RPBE predicts that Bi at the Σ3 (111)[1-10] symmetric tilt grain boundary in bcc Mo (one solute atom per 0.69 nm²) (remark: the same calculation in r2SCAN missed its lab check) has an E_seg at the most favorable segregation site, relative to a substitutional site in bulk Mo (negative if bound) of -1.64 eV.